Simulation summary

Compound & Symmetry & Theory & Result \\
\hline
rhombohedral Bi2 Mg1 S4 & R$\bar{3}$m, no. 166 & r2SCAN+rVV10 & average Bader charge of Bi 1.32 e; average Bader charge of Mg 1.70 e; average Bader charge of S -1.09 e \\
triclinic C$_{32}$H$_{26}$N$_2$O$_4$ & P$\bar{1}$, no. 2 & r2SCAN+rVV10 & average Bader charge of C 0.20 e; average Bader charge of H 0.04 e; average Bader charge of O -1.21 e; average Bader charge of N -1.27 e \\
rhombohedral Ir1 Ni2 Pt2 & R$\bar{3}$m, no. 166 & r2SCAN meta-GGA & average Bader charge of Ni 0.33 e; average Bader charge of Ir -0.28 e; average Bader charge of Pt -0.19 e \\
Y6CN2 & C2/m & r2SCAN+rVV10 & average Bader charge of Y 1.11 e; average Bader charge of C -2.40 e; average Bader charge of N -2.06 e \\
Pb2InGeS5 & Cmc21 & r2SCAN meta-GGA & average Bader charge of Pb 1.11 e; average Bader charge of In 1.36 e; average Bader charge of Ge 1.14 e; average Bader charge of S -0.95 e \\
Lu5Co4Ge10 & P4/mbm & r2SCAN meta-GGA & average Bader charge of Lu 1.63 e; average Bader charge of Co -0.55 e; average Bader charge of Ge -0.59 e \\
tetragonal Ga1 Mg2 Rh1 Sr1 & P4/mmm, no. 123 & r2SCAN meta-GGA & average Bader charge of Sr 1.27 e; average Bader charge of Mg 1.25 e; average Bader charge of Rh -3.42 e; average Bader charge of Ga -0.36 e \\
cubic In1 Mg1 Pd1 Y1 & F$\bar{4}$3m, no. 216 & r2SCAN meta-GGA & average Bader charge of Y 1.57 e; average Bader charge of Mg 1.53 e; average Bader charge of Pd -1.73 e; average Bader charge of In -1.36 e \\
monoclinic Bi2 Ga1 In8 & C2/m, no. 12 & r2SCAN meta-GGA & average Bader charge of In 0.10 e; average Bader charge of Ga -0.15 e; average Bader charge of Bi -0.32 e \\
rhombohedral Ca1 Ni1 O12 P3 Ti1 & R3c, no. 161 & r2SCAN+U & average Bader charge of Ca 1.69 e; average Bader charge of Ni 1.59 e; average Bader charge of Ti 2.50 e; average Bader charge of P 3.90 e; average Bader charge of O -1.46 e \\
La3Au8Al3 & C2/m & r2SCAN meta-GGA & average Bader charge of La 1.68 e; average Bader charge of Au -1.28 e; average Bader charge of Al 1.74 e \\
LaMg2Ge2 & P4/mmm & r2SCAN meta-GGA & average Bader charge of La 1.44 e; average Bader charge of Mg 1.35 e; average Bader charge of Ge -2.07 e \\
triclinic C$_{27}$H$_{24}$FeN$_2$ & P1, no. 1 & r2SCAN+rVV10 & average Bader charge of N -1.28 e; average Bader charge of H 0.06 e; average Bader charge of Fe 0.83 e; average Bader charge of C 0.01 e \\
orthorhombic Al1 Pt3 Rh1 & Cmcm, no. 63 & r2SCAN meta-GGA & average Bader charge of Rh -0.27 e; average Bader charge of Pt -0.63 e; average Bader charge of Al 2.17 e \\
monoclinic Cl4 Cs2 F2 Th1 & C2/m, no. 12 & r2SCAN+rVV10 & average Bader charge of Cs 0.89 e; average Bader charge of Th 2.75 e; average Bader charge of Cl -0.75 e; average Bader charge of F -0.76 e \\
tetragonal Fe1 Ga2 Ge4 La2 & I4/mmm, no. 139 & r2SCAN meta-GGA & average Bader charge of La 1.42 e; average Bader charge of Fe 0.29 e; average Bader charge of Ga -0.24 e; average Bader charge of Ge -0.66 e \\
tetragonal Au1 Nb2 Ni9 & P4/mmm, no. 123 & r2SCAN meta-GGA & average Bader charge of Nb 1.28 e; average Bader charge of Ni -0.22 e; average Bader charge of Au -0.56 e \\
trigonal Br1 Ca6 H2 N3 & P$\bar{3}$m1, no. 164 & r2SCAN meta-GGA & average Bader charge of Ca 1.42 e; average Bader charge of N -2.02 e; average Bader charge of H -0.81 e; average Bader charge of Br -0.84 e \\
Y4SiTe2Se & P2/m & r2SCAN+rVV10 & average Bader charge of Y 1.69 e; average Bader charge of Si -2.27 e; average Bader charge of Te -1.45 e; average Bader charge of Se -1.62 e \\
hexagonal Ba1 La1 N7 Si4 & P6$_3$mc, no. 186 & r2SCAN meta-GGA & average Bader charge of Ba 1.49 e; average Bader charge of La 2.05 e; average Bader charge of Si 3.11 e; average Bader charge of N -2.29 e \\
tetragonal Pd1 Rh6 Ru1 & P4/mmm, no. 123 & r2SCAN meta-GGA & average Bader charge of Ru 0.26 e; average Bader charge of Rh -0.03 e; average Bader charge of Pd -0.10 e \\
monoclinic Ag2 La2 Mg3 & C2/m, no. 12 & r2SCAN meta-GGA & average Bader charge of La 1.12 e; average Bader charge of Mg 0.87 e; average Bader charge of Ag -2.43 e \\
cubic Al2 C1 Co1 Ti3 & Fd$\bar{3}$m, no. 227 & r2SCAN meta-GGA & average Bader charge of Ti 1.37 e; average Bader charge of Co -3.48 e; average Bader charge of Al 0.78 e; average Bader charge of C -2.20 e \\
In2TeSe2 & I41md & r2SCAN+rVV10 & average Bader charge of In 1.01 e; average Bader charge of Te -0.52 e; average Bader charge of Se -0.75 e \\
orthorhombic Ag5 Ca6 Rh1 & Cmmm, no. 65 & r2SCAN meta-GGA & average Bader charge of Ca 1.32 e; average Bader charge of Rh -1.84 e; average Bader charge of Ag -1.22 e \\
trigonal Cl6 Ge1 Tl1 Y1 & P312, no. 149 & r2SCAN+rVV10 & average Bader charge of Tl 0.79 e; average Bader charge of Y 2.17 e; average Bader charge of Ge 1.20 e; average Bader charge of Cl -0.69 e \\
trigonal Li2 Ni1 P2 S6 & P312, no. 149 & r2SCAN meta-GGA & average Bader charge of Li 0.90 e; average Bader charge of Ni 0.87 e; average Bader charge of P 1.26 e; average Bader charge of S -0.86 e \\
monoclinic Al6 Mg1 O10 & Cm, no. 8 & r2SCAN meta-GGA & average Bader charge of Mg 1.75 e; average Bader charge of Al 2.58 e; average Bader charge of O -1.72 e \\
hexagonal Fe3 Mo2 Si1 & P6$_3$/mmc, no. 194 & r2SCAN meta-GGA & average Bader charge of Mo 0.41 e; average Bader charge of Fe -0.12 e; average Bader charge of Si -0.47 e \\
In2Te3 & Cm & r2SCAN+rVV10 & average Bader charge of In 0.85 e; average Bader charge of Te -0.57 e \\
orthorhombic Cu3 Ga4 Mg2 & Fmmm, no. 69 & r2SCAN meta-GGA & average Bader charge of Mg 1.59 e; average Bader charge of Cu -0.58 e; average Bader charge of Ga -0.36 e \\
rhombohedral Ba3 Ir2 O9 & R$\bar{3}$c, no. 167 & r2SCAN meta-GGA & average Bader charge of Ba 1.65 e; average Bader charge of Ir 2.13 e; average Bader charge of O -1.02 e \\